ordered Na0.5Li0.5SnBr3 in #146 / r2SCAN+D3(BJ)-ATM / harmonic average of the effective mass of holes over crystal directions: 1.032 m₀
ordered Hf0.5Ti0.5NBr in #10 / MGGAC / harmonic average of the effective mass of holes over crystal directions: 1.124 m₀
K2YBiSe3S in #6 / DFT (PBEsol) / harmonic average of the effective mass of holes over crystal directions: 0.892 m₀ / modulus of rigidity (Hill average): 23.52 GPa / aggregate Young's modulus Y (VRH): 58.69 GPa / maximum zone-centre phonon frequency ω_max of the modelled cell: 229.4 cm⁻¹ / alloy formation enthalpy from the P2/m parent compounds K2YBiS4 and K2YBiSe4: 1.148 meV/atom / VRH Poisson's ratio: 0.248
BaCdO2 in #166 / DFT (PBEsol) / harmonic average of the effective mass of holes over crystal directions: 0.899 m₀ / modulus of rigidity (Hill average): 16.64 GPa / single-crystal elastic constant C11: 132.1 GPa / single-crystal elastic constant C12: 101.1 GPa / single-crystal elastic constant C13: 72.25 GPa
ordered ZnS0.8Te0.2 in #119 / DFT (PBEsol) / harmonic average of the effective mass of holes over crystal directions: 0.453 m₀ / modulus of rigidity (Hill average): 31.44 GPa / aggregate Young's modulus Y (VRH): 82.23 GPa / single-crystal elastic constant C11: 124.6 GPa / single-crystal elastic constant C12: 33.62 GPa
CaHgO2 in #194 / DFT (r2SCAN) / harmonic average of the effective mass of holes over crystal directions: 1.223 m₀
ZnTa2O6 in #12 / AM05 (remark: doubtful) / harmonic average of the effective mass of holes over crystal directions: 1.883 m₀
MgCd2HgSe4 in Pmm2 / rMS-RPBEl (remark: doubtful) / harmonic average of the effective mass of holes over crystal directions: 0.235 m₀
Li5AgH4At2 in #21 / DFT (PBEsol) / harmonic average of the effective mass of holes over crystal directions: 0.396 m₀
Cs2ZrBrCl5 in #8 / DFT (r2SCAN) (remark: doubtful) / harmonic average of the effective mass of holes over crystal directions: 2.851 m₀
LaIn2O4I in #123 / mBEEF / harmonic average of the effective mass of holes over crystal directions: 0.846 m₀
HfSeH2 in #160 / vdW-DF-cx (remark: doubtful) / harmonic average of the effective mass of holes over crystal directions: 0.062 m₀
Sn2Ge2Se3Te in Pm / r2SCAN+rVV10 / harmonic average of the effective mass of holes over crystal directions: 0.357 m₀
AgCuAl2S4 in #121 / SOGGA11 / harmonic average of the effective mass of holes over crystal directions: 0.585 m₀
Cs2TeCl4Br2 in #139 / HLE16 / harmonic average of the effective mass of holes over crystal directions: 2.209 m₀
ordered CsMgAuSe0.5S1.5 in #8 / TASK (remark: doubtful) / harmonic average of the effective mass of holes over crystal directions: 0.588 m₀